| compound | space group | theory | density of electronic states g(E) within roughly 0.4 eV on either side of the Fermi level [states/eV per atom] |
|---|---|---|---|
| Ti4Se7Te | No. 156 | optB88-vdW | 0.414 |